1. Sc3Ge6SbTe12 [P-1, triclinic], (10-1) facet: r2SCAN IP 4.9 eV
2. BiMg16Si7O31F [R3m, rhombohedral], compare: mixture: PBEsol Eg (PBEsol) 4.03 eV
3. calcium niobium oxide (Ca9Nb2O9) [I4/mmm, tetragonal]: r2SCAN density 3.97 g/cm³, decomposition energy (negative if stable) 93 meV per atom, cohesive energy (E_coh) 5.66 eV/atom, DOS at the Fermi level 0.23 per eV per atom
4. Sr2InSbO6 [P21/c, monoclinic]: r2SCAN ΔHf -2.4 eV/atom
5. Ti2V4Ge3C4 [P-6m2, hexagonal]: r2SCAN maximum local magnetic moment 0.43 μB, magnetization 0.00 T, spin polarization ratio at the Fermi energy (absolute value) 0.00 %
6. Li3Ca9Nd3Mg34Zn9 [R3m]: r2SCAN (remark: 4f moments left out; the magnetic order is undecided) magnetic moment per atom 0.0 Bohr magnetons per atom
7. Zr9Sn3C8 [R-3m], compare: mixture: RPBE V0 (RPBE) 15.62 Å^3/atom, E_form (GGA-RPBE) -0.645 eV/atom
8. yttrium scandium oxide (Y3ScO6) [R-3, rhombohedral]: HSE06 computed Eg 6.2 eV
9. SiTeS [I212121, orthorhombic], (112) facet: r²SCAN+rVV10 surface energy per unit area 0.6 J/m2
10. NH4AgZn2F6 [Pmn21, orthorhombic]: r2SCAN density 4.70 g/cm³, decomposition energy (negative if stable) 32 meV per atom, cohesive energy (E_coh) 3.46 eV/atom
11. Li5Mo7N12 [C2/m]: r2SCAN density 6.38 g/cm³, decomposition energy (negative if stable) 35 meV per atom, DOS at the Fermi level 0.30 per eV per atom
12. BaSnTeO6 [P312, trigonal]: HSE06 computed Eg 4.6 eV